| Compound | Symmetry | Method | Result |
|---|---|---|---|
| Sr₆Sn₂NF | Fm3̄m | r²SCAN | elastic shear modulus 34 GPa; tensile modulus 80 GPa |
| Cu₆Zn₆Al | I4/mmm | r²SCAN | ρph(300 K) along the best-conducting direction (r2SCAN) 5.15 μΩ cm; r2SCAN electrical resistivity anisotropy ratio (max/min) 1.10; phonon contribution to the resistivity at 77 K (Ziman formula, r2SCAN meta-GGA) 1.00 μΩ cm; r2SCAN relative temperature coefficient of the electron-phonon resistivity, d(ln ρ)/dT, at room temperature 0.353 % per K; Drude relaxation time at room temperature (r2SCAN) 12.7 fs; r2SCAN plasma frequency 8.51 eV |
| KSr₂Ta₃O₉ | P4/mmm | r2SCAN, for the best-conducting or the mean polarisation | first plasmon energy Ep (best-conducting or mean polarisation) 2.12 eV |
| PbAuF5 | C2/c | r2SCAN+rVV10 | average volume per atom 16.6 Å^3/atom |
| Ag₂CdP₈ | P2₁/c | r2SCAN+rVV10 | enthalpy of formation -0.08 eV per atom |
| L12 TiAl3 | Pm-3m | G0W0 from r2SCAN | G0W0 quasiparticle lifetime of electrons 2 eV above the Fermi level 4.0 fs; G₀W₀ IMFP for 2 eV electrons 2.3 nm; G₀W₀ IMFP for 5 eV electrons 1.0 nm; τh at 2 eV (G₀W₀) 7.3 fs; inelastic mean free path (IMFP) of 2 eV holes from G₀W₀ 4.8 nm |
| Mn₃FeS₄ | P3̄m1 | r²SCAN | average volume per atom 16.5 Å^3/atom |
| olivine-type Mg₂GeSe₄ | - | phonons at Γ and the response to a field (r2SCAN) | static relative permittivity supplied to AMSET 10.5; effective PO phonon energy ħω_PO 34 meV |
| V₄Au₅N₃ | P6̄m2 | r²SCAN | magnetization M 0.00 μB/atom |
| zinc gallium telluride (102) surface | I4̄2m | r²SCAN | E_surf 0.36 J/m^2 |
| AgTaO3 | R-3c | MS2 | calculated minimum direct band gap 2.07 eV |
| Ag₄Zn | I4/m | r²SCAN | bulk elastic modulus 105 GPa |